First-principles data

We ran r2SCAN on HfNiRhIr in Pmmm and found that its absolute value of the spin moment μS at the Ni site (SOC included) is 0.25 Bohr magnetons, its absolute value of the spin moment μS at the Rh site (SOC included) is 0.13 Bohr magnetons and its total spin magnetic moment with spin-orbit coupling is 0.37 μB per formula unit.
When Pa₃NpN₇ in Cmcm, orthorhombic is calculated with r2SCAN, the absolute value of the spin moment μS at the Np site (SOC included) is 0.94 Bohr magnetons and the total spin magnetic moment with spin-orbit coupling is 0.92 μB per formula unit.
When Co₃Ir in Pmmn, orthorhombic is calculated with r2SCAN, the absolute value of the spin moment μS at the Co site (SOC included) is 2.01 Bohr magnetons, the absolute value of the spin moment μS at the Ir site (SOC included) is 0.81 Bohr magnetons and the total spin magnetic moment with spin-orbit coupling is 6.44 μB per formula unit.
When Rb₂YUS₄ in P2/m, monoclinic is calculated with r2SCAN+rVV10, the absolute value of the spin moment μS at the U site (SOC included) is 2.37 Bohr magnetons and the total spin magnetic moment with spin-orbit coupling is 2.87 μB per formula unit.
When Ni₂ZrTe₃ in C2/m, monoclinic is calculated with r2SCAN, the absolute value of the spin moment μS at the Ni site (SOC included) is 0.51 Bohr magnetons.
We ran r2SCAN+rVV10 on FrVS₃ in P-1, triclinic and found that its absolute value of the spin moment μS at the V site (SOC included) is 0.91 Bohr magnetons.
When Ba₃Cr₂PuO₉ in P-3m1, trigonal is calculated with r2SCAN+U, the absolute value of the spin moment μS at the Cr site (SOC included) is 2.33 Bohr magnetons and the absolute value of the spin moment μS at the Pu site (SOC included) is 2.15 Bohr magnetons.
When Ca₃Y₂NpN₆ in C2/m, monoclinic is calculated with r2SCAN, the absolute value of the spin moment μS at the Np site (SOC included) is 1.07 Bohr magnetons.